Computed values

formula; system; method; remark; result
bare TiN(100); "reaction [C6H5N]H* + Mo(NtBu)2(NMe2)2 → [C6H5N]Mo(NtBu)2(NMe2)* + HNMe2 (Mo(NtBu)2(NMe2)2 = bis(tert-butylimido)bis(dimethylamido)molybdenum) at a full inhibitor layer of aniline (bound by aniline → C6H6N* + ½ H2; 4.5 per nm²), less one molecule per cell,, 1.78 nm² cell"; optB88-vdW//r2SCAN+rVV10; "not checked against measurements; an unconfirmed saddle"; "ETS relative to the separated reactants 0.53 eV; reaction barrier from the adsorbed state 1.55 eV"
amorphous SiO2 with 4.1 OH per nm²; "reaction [C2H2N3]* + HfCl4 → Cl* + [C2H2N3]HfCl3 at a full inhibitor layer of 1,2,4-triazole (bound by triazole + OH* → C2H2N3* + H2O; 3.4 per nm²), 1.45 nm² cell"; ωB97M-V//r2SCAN+rVV10; "not checked against measurements; an unconfirmed saddle; one patch of a glass that a learned potential made; the slab has a lower form"; "ETS relative to the separated reactants 0.18 eV; reaction barrier from the adsorbed state 1.92 eV"
amorphous Al2O3 with 7.2 OH per nm²; "reaction O-H* + MoO2Cl2 → O-MoO2Cl* + HCl at a full inhibitor layer of aniline (bound by aniline + OH* → C6H6N* + H2O; 4.5 per nm²), 1.11 nm² cell"; HSE06-D3(BJ)//r2SCAN+rVV10; "not checked against measurements; an unconfirmed saddle; one patch of a glass that a learned potential made; the slab has a lower form"; "ETS relative to the separated reactants 1.75 eV; reaction barrier from the adsorbed state 2.13 eV"
NH2/NH3-terminated AlN(0001), with NH2 on 3/4 and NH3 on 1/4 of the topmost Al atoms; reaction N-H* + MoO2(acac)2 → N-MoO2(acac)* + Hacac (MoO2(acac)2 = bis(acetylacetonato)dioxomolybdenum), 1.00 nm² periodic slab model; HSE06-D3(BJ)//r2SCAN+rVV10; "r2SCAN+rVV10 missed its lab check on barriers; a higher saddle may lie on the way; an unconfirmed saddle; the polar slab has an unscreened field"; ETS relative to the separated reactants 0.63 eV
pristine Ru(0001); "reaction HfCp(OMe)3 → C8H13HfO3* + H* (by C-H scission; HfCp(OMe)3 = (cyclopentadienyl)trimethoxohafnium) at a full inhibitor layer of (dimethylamino)trimethylsilane (bound by SiMe3(NMe2) → SiC5H14N* + ½ H2; 1.9 per nm²), 1.57 nm² periodic slab model"; optB88-vdW//r2SCAN+rVV10; "not checked against measurements; the inhibitors move aside, over an unknown barrier"; "ETS relative to the separated reactants 0.56 eV; reaction barrier from the adsorbed state 1.28 eV; ΔETS, inhibited minus uninhibited surface, each at its best site 2.38 eV; reaction energy with the products still adsorbed, referenced to the separated reactants -0.21 eV"
a-TiO2 (4.1 OH/nm²); "reaction O-[C4H12NSi]* + Ti(NMe2)4 → O-Ti(NMe2)3* + [C4H12NSi]NMe2* (Ti(NMe2)4 = tetrakis(dimethylamido)titanium) at a full inhibitor layer of bis(dimethylamino)dimethylsilane (bound by SiMe2(NMe2)2 + H* → SiC4H12N* + C2H7N; 2.0 per nm²), less one molecule per cell,, 1.46 nm² periodic slab model"; HSE06-D3(BJ)//r2SCAN+rVV10; "not checked against measurements; from a constrained structure, not a true saddle; one patch of a glass that a learned potential made; the true top may be higher"; "ETS relative to the separated reactants 0.28 eV; reaction barrier from the adsorbed state 1.91 eV"
a-HfO2 (6.7 OH/nm²); "reaction Hf(NEtMe)4 → HfC12H32N4(H)* (in which the surface's O-H bond parts, with what it took from the surface in brackets; Hf(NEtMe)4 = tetrakis(ethylmethylamido)hafnium) at a full inhibitor layer of aniline (bound by aniline + OH* → C6H6N* + H2O; 4.2 per nm²), 1.19 nm² periodic slab model"; r2SCAN+rVV10; "not checked against measurements; a surface atom is drawn up, over an unknown barrier; an unconfirmed saddle; one patch of a glass that a learned potential made"; "ETS relative to the separated reactants 1.23 eV; ΔETS, inhibited minus uninhibited surface, each at its best site 2.84 eV"
organosilicate glass (SiCOH) with CH3/Si = 1 (Si22C22O33H66 model); reaction Si-CH3 + NH3 → Si-NH2 + CH4 of one molecule with one Si-CH3 bond, attack on Si bonded to 3 O and 1 C, cleaving one 1.84 Å bond to C that carries 3 H and 1 Si, at 111°, 111° and 112° to that bond, site chosen for low TS energy; r2SCAN+rVV10; "barely checked against measurements; the glass is a bond-switching model; probably about 0.2 eV too low, to judge by coupled cluster on molecules"; "TS energy (relative to the isolated molecule and bare glass) 1.67 eV; activation energy relative to the molecule's lowest-energy state next to the bond 1.99 eV"
a-SiO_x with x = 1.75 (simulation cell: Si40O70); reaction Si-O + NH3 → Si-NH2 + H-O of one molecule with one Si-O bond, lowest among the bonds of this kind examined; rev-vdW-DF2 on r2SCAN+rVV10 geometries; "barely checked against measurements; the glass is a bond-switching model; probably about 0.2 eV too low, to judge by coupled cluster on molecules"; TS energy (relative to the isolated molecule and bare glass) 0.39 eV
amorphous WO3 with 4.1 OH per nm² (a model of tungsten's native oxide); "reaction [C2H3O2]* + MoO2Cl2 → Cl* + [C2H3O2]MoO2Cl at a full inhibitor layer of acetic acid (bound by AcOH + OH* → C2H3O2* + H2O; 3.4 per nm²), 1.46 nm² cell"; rev-vdW-DF2//r2SCAN+rVV10; "not checked against measurements; one patch of a glass that a learned potential made"; "ETS relative to the separated reactants 1.39 eV; reaction barrier from the adsorbed state 2.11 eV; reaction energy with the products still adsorbed, referenced to the separated reactants -0.09 eV; ΔE, separated reactants → separated products 0.20 eV"
amorphous Si3N4 film surface with NH2 and NH site densities of 4.3 and 4.3 nm⁻², respectively; "reaction [CH3O3S]* + HfCp(NMe2)3 → NMe2* + [CH3O3S]Hf(C5H5)(NMe2)2 (HfCp(NMe2)3 = (cyclopentadienyl)tris(dimethylamido)hafnium) at a full inhibitor layer of methanesulfonic acid (bound by MeSO3H + NH2* → CH3SO3* + NH3; 3.4 per nm²), 1.16 nm² periodic slab model"; ωB97M-V//r2SCAN+rVV10; "not checked against measurements; from a constrained structure, not a true saddle; its edge-sharing tetrahedra may be unusually reactive; one patch of a glass that a learned potential made; the slab has a lower form"; "ETS relative to the separated reactants 3.07 eV; reaction barrier from the adsorbed state 3.99 eV"
pristine W(110); "reaction HfCpCl3 → Hf(C5H5)Cl2* + Cl* (HfCpCl3 = trichloro(cyclopentadienyl)hafnium) at a full inhibitor layer of acetic acid (bound by AcOH → C2H3O2* + ½ H2; 7.4 per nm²), 1.48 nm² periodic slab model"; optB88-vdW//r2SCAN+rVV10; "not checked against measurements; the inhibitors move aside, over an unknown barrier"; "ETS relative to the separated reactants 1.93 eV; reaction barrier from the adsorbed state 2.63 eV; reaction energy with the products still adsorbed, referenced to the separated reactants 1.07 eV"
H-terminated Si(100)-(2×1), one H per surface dimer atom; reaction Si-H* + Mo(C6H6)2 → Si-Mo(C6H6)(C6H6·H)*, 1.18 nm² periodic slab model; optB88-vdW//r2SCAN+rVV10; "r2SCAN+rVV10 missed its lab check on barriers; a lower path may exist; a structure isn't fully relaxed"; ETS relative to the separated reactants 1.38 eV
methyl-terminated OSG (SiCOH) with Me/Si ≈ 0.67 (Si27C18O45H54 cell); reaction Si-O + CH3OH → Si-OCH3 + H-O of one molecule with one Si-O bond, averaged over 3 representative bonds; PBE0-D3(BJ) on r2SCAN+rVV10 geometries; "barely checked against measurements; the glass is a bond-switching model; probably about 0.2 eV too low, to judge by coupled cluster on molecules"; "TS energy (relative to the isolated molecule and bare glass) 1.40 eV; activation energy relative to the molecule's lowest-energy state next to the bond 1.85 eV"
Cu2O(100) with 5.6 bridging OH/nm² (model of native copper oxide); "reaction [C4H9O3P]H* + MoCl5 → [C4H9O3P]MoCl4* + HCl at a full inhibitor layer of butylphosphonic acid (bound by BuPO3H2 + OH* → PC4H10O3* + H2O; 5.6 per nm²), less one molecule per cell,, 1.43 nm² periodic slab model"; HSE06-D3(BJ)//r2SCAN+rVV10; "not checked against measurements; from a constrained structure, not a true saddle; the reference layer relaxed to a lower form; the true top may be higher"; ETS relative to the separated reactants 0.59 eV
hydroxylated (-111) surface of monoclinic ZrO2, with 4.5 bridging OH groups per nm²; "reaction MoCl5 → MoCl4* + Cl* at a full inhibitor layer of (dimethylamino)trimethylsilane (bound by SiMe3(NMe2) + H* → SiC3H9* + C2H7N; 3.0 per nm²), 1.33 nm² periodic slab model"; r2SCAN+rVV10; "not checked against measurements; from a constrained structure, not a true saddle; the top may be a constrained point on the way into the layer"; "ETS relative to the separated reactants 0.59 eV; ΔETS, inhibited minus uninhibited surface, each at its best site 3.53 eV"
non-crystalline SiBCN with 8 atom % H (represented by Si28B24N54C8H10); reaction B-N + NH3 → B-NH2 + H-N of one molecule with one B-N bond, at one representative 1.45 Å bond, attacked B coordinated to 2 N and 1 C, leaving N coordinated to 1 B and 2 Si at 104° and 116° to that bond; PBE0-D3(BJ) on r2SCAN+rVV10 geometries; "barely checked against measurements; the glass is a bond-switching model; this glass's gap and easiest reactions may be those of defects; probably about 0.2 eV too low, to judge by coupled cluster on molecules; the attacked bond doesn't fully break"; TS energy (relative to the isolated molecule and bare glass) 2.17 eV
MgSiO3 with an amorphous structure; reaction Si-O + NH3 → Si-NH2 + H-O of one molecule with one Si-O bond, at one 1.56 Å bond picked for a low transition state and for a low product, with the attacked Si bonded to 4 O, and the leaving O to 1 Si and 1 Mg at an angle of 135° to the bond; PBE0-D3(BJ) on r2SCAN+rVV10 geometries; "barely checked against measurements; a learned potential made the glass; other bonds change too; probably about 0.2 eV too low, to judge by coupled cluster on molecules; the search is unsure in glasses with a metal; the attacked bond doesn't fully break; a higher saddle may lie on the way"; TS energy (relative to the isolated molecule and bare glass) 0.23 eV
amorphous SiCN:H with a hydrogen content of 39 at.% (simulation cell Si36N22C28H54); reaction Si-N + H2O → Si-OH + H-N of one molecule with one Si-N bond, averaged over 3 representative bonds; r2SCAN on r2SCAN+rVV10 geometries; "barely checked against measurements; the glass is a bond-switching model; probably about 0.2 eV too low, to judge by coupled cluster on molecules; at some sites the attacked bond doesn't fully break"; "TS energy (relative to the isolated molecule and bare glass) 1.78 eV; activation energy relative to the molecule's lowest-energy state next to the bond 2.00 eV"
FSG dielectric (SiOF) with [F] = 7 at.% (Si36F8O68); reaction Si-O + NH3 → Si-NH2 + H-O of one molecule with one Si-O bond, a single typical 1.62 Å bond between the attacked Si (bound to 4 O) and the leaving O (bound to 2 Si, bond angle 150°); rev-vdW-DF2 on r2SCAN+rVV10 geometries; "barely checked against measurements; the glass is a bond-switching model; probably about 0.2 eV too low, to judge by coupled cluster on molecules"; "TS energy (relative to the isolated molecule and bare glass) 1.40 eV; activation energy relative to the molecule's lowest-energy state next to the bond 1.72 eV"
a-SiO2 (1 OH per 6 Si, Si36O75H6 supercell); reaction Si-O + H2 → Si-H + H-O of one molecule with one Si-O bond, one bond chosen for product stability, 1.63 Å long, coordination 4 O at the attacked Si and 2 Si at the leaving O, angle at that O 125°; PBE0-D3(BJ) on r2SCAN+rVV10 geometries; "barely checked against measurements; the glass is a bond-switching model; probably about 0.2 eV too low, to judge by coupled cluster on molecules"; "TS energy (relative to the isolated molecule and bare glass) 2.46 eV; activation energy relative to the molecule's lowest-energy state next to the bond 2.27 eV"
a-Ta2O5 (4.7 OH/nm²); "reaction [C4H9S]* + HfCl4 → Cl* + [C4H9S]HfCl3 at a full inhibitor layer of butanethiol (bound by BuSH + OH* → C4H9S* + H2O; 3.1 per nm²), 1.27 nm² periodic slab model"; ωB97M-V//r2SCAN+rVV10; "not checked against measurements; a lower path may exist; from a constrained structure, not a true saddle; one patch of a glass that a learned potential made; the products lie above the transition state; the slab has a lower form; the top may be a constrained point on the way into the layer"; ETS relative to the separated reactants -0.44 eV
Hf2Si2O5N2 with an amorphous structure; reaction Si-N + HF → Si-F + H-N of one molecule with one Si-N bond, one representative scissile bond of 1.7 Å making angles of 122° and 123° at N, first shells: 2 O and 2 N around the attacked Si, 3 Si around the leaving N; rev-vdW-DF2 on r2SCAN+rVV10 geometries; "barely checked against measurements; a learned potential made the glass; probably about 0.2 eV too low, to judge by coupled cluster on molecules; the search is unsure in glasses with a metal; the attacked bond doesn't fully break; a higher saddle may lie on the way"; TS energy (relative to the isolated molecule and bare glass) 0.98 eV
pristine Cu(111); "reaction Ru(tmm)(CO)3 → Ru(tmm)(CO)2* + CO* (Ru(tmm)(CO)3 = tricarbonyl(trimethylenemethane)ruthenium) at a full inhibitor layer of 1-hexyne (bound by BuCCH → C6H9* + ½ H2; 6.1 per nm²), less one molecule per cell,, 1.48 nm² periodic slab model"; r2SCAN+rVV10; "not checked against measurements; the inhibitors move aside, over an unknown barrier; the top may be a constrained point on the way into the layer"; "ETS relative to the separated reactants 1.10 eV; ΔETS, inhibited minus uninhibited surface, each at its best site 1.85 eV"